Compound	Space group	Theory	Formation energy per atom [eV per atom]
tetragonal RbK2OCl	P4/mbm	PBEsol	-1.41